- chalcopyrite ZnGeSb2 (space group I-42d): r²SCAN+rVV10 B/G 1.72, compressional wave velocity 4.17 km/s, sound velocity v_T (shear mode) 2.39 km/s, mean sound speed 2.65 km/s, characteristic Debye temperature Θ 260 K, minimum lattice contribution to the thermal conductivity 0.54 W/m·K
- Ta5Nb4W (space group P4/mmm): r2SCAN meta-GGA (remark: metallic, and in good metals electrons carry most of the heat) B/G 3.85, compressional wave velocity 4.43 km/s, sound velocity v_T (shear mode) 1.95 km/s, mean sound speed 2.20 km/s, characteristic Debye temperature Θ 251 K, minimum lattice contribution to the thermal conductivity 0.68 W/m·K